First-principles data

Formula & Space group & Functional & ΔE$_{f}$ [eV atom⁻¹] \\
\hline
Cd$_{7}$Pd$_{3}$ & Im$\bar{3}$m & SevenNet-l3i5 (machine-learned potential) & -0.23 \\
RuCo3Ag & R3m & PET-OMat-S (machine-learned potential) & 0.27 \\